DFT results

Cl5FFr2GaNa (space group I4mm)
functional: r²SCAN+D3(BJ)-ATM
lowest zone-center optical phonon frequency (negative if imaginary): 26.08 cm-1
average high-frequency dielectric constant: 2.860
polarization-averaged long-wavelength refractive index: 1.691
signed birefringence (nε − nω): -0.021

Ir2NiW (space group I4/mmm)
functional: HSE06
lowest zone-center optical phonon frequency (negative if imaginary): 115.3 cm-1

AgCuS (space group P63/mmc), on the lattice of NaCuS
functional: HSE03
lowest zone-center optical phonon frequency (negative if imaginary): -37.59 cm-1

Cd2MgS2Te (space group P3m1), at 3 GPa
functional: HSE06
lowest zone-center optical phonon frequency (negative if imaginary): 30.31 cm-1